Computed values

HSE06 gives AgTaOCl4 (space group C2) a theoretical smallest valence-to-conduction band separation at the same k-point of 3.37 eV.
HSE06 predicts that SbO2F (space group C2/c) has a theoretical smallest valence-to-conduction band separation at the same k-point of 3.48 eV.